DFT results

Q: What does RPBE on r²SCAN geometries give for a single interstitial Ti atom in a-Cu50Ta50 (starting positions at the largest voids, after relaxation, mean over sites) (remark: not checked against measurements; a learned potential made the glass; some hops end in hardly any well)?
A: The saddle-point energy of the lowest-barrier hop relative to bulk Ti is 1.69 eV.